| Crystal | Space group | Functional | Result |
|---|---|---|---|
| Ti3SnC | Pm-3m | DFT-r2SCAN | E$_{surf}$ for the lowest-energy termination of the most easily formed face 1.00 J/m^2; Φ (lowest-energy face, lowest-energy termination) 4.00 eV |
| CuGa$_2$Sc$_3$ | Cmcm | DFT-r2SCAN | E$_{surf}$ for the lowest-energy termination of the most easily formed face 1.11 J/m^2 |
| Hf$_2$NbTe$_2$ | I4/mmm | r2SCAN+rVV10 | E$_{surf}$ for the lowest-energy termination of the most easily formed face 0.24 J/m^2; Φ (lowest-energy face, lowest-energy termination) 4.00 eV |
| GaSc$_6$Si$_2$ | Immm | DFT-r2SCAN | E$_{surf}$ for the lowest-energy termination of the most easily formed face 1.31 J/m^2 |
| NTaZr | P4/nmm | DFT-r2SCAN | E$_{surf}$ for the lowest-energy termination of the most easily formed face 1.48 J/m^2; Φ (lowest-energy face, lowest-energy termination) 1.97 eV |
| rock-salt CTa | Fm$\bar{3}$m | DFT (LDA) | E$_{surf}$ for the lowest-energy termination of the most easily formed face 1.90 J/m^2; Φ (lowest-energy face, lowest-energy termination) 3.95 eV |
| N$_3$ScZr$_2$ | P$\bar{3}$m1 | DFT-r2SCAN | E$_{surf}$ for the lowest-energy termination of the most easily formed face 1.55 J/m^2; Φ (lowest-energy face, lowest-energy termination) 2.02 eV |
| Rh$_3$SbTe | Cmcm | r2SCAN+rVV10 | E$_{surf}$ for the lowest-energy termination of the most easily formed face 0.86 J/m^2; Φ (lowest-energy face, lowest-energy termination) 4.68 eV |
| Cu$_9$La$_3$Pd$_2$ | Immm | r2SCAN+rVV10 | E$_{surf}$ for the lowest-energy termination of the most easily formed face 1.09 J/m^2; Φ (lowest-energy face, lowest-energy termination) 2.54 eV |
| As$_2$RbRe$_3$ | C2/m | DFT-r2SCAN | E$_{surf}$ for the lowest-energy termination of the most easily formed face 0.23 J/m^2; Φ (lowest-energy face, lowest-energy termination) 1.13 eV |
| AuRh$_2$Zr | P4/mmm | DFT-r2SCAN | E$_{surf}$ for the lowest-energy termination of the most easily formed face 1.38 J/m^2; Φ (lowest-energy face, lowest-energy termination) 4.84 eV |
| NSc$_3$Zn | Pm$\bar{3}$m | DFT-r2SCAN | E$_{surf}$ for the lowest-energy termination of the most easily formed face 1.31 J/m^2; Φ (lowest-energy face, lowest-energy termination) 2.89 eV |